## MoTlCl₆ (R-3m, #166)
r2SCAN+U+rVV10 results
shortest Mo–Cl bond length: 2.34 Å
shortest Tl–Cl bond length: 3.43 Å

## La₃PN₅ (I4/mcm, #140)
r2SCAN meta-GGA results
magnetization: 0.088 T
Fermi-level spin polarization: -82 %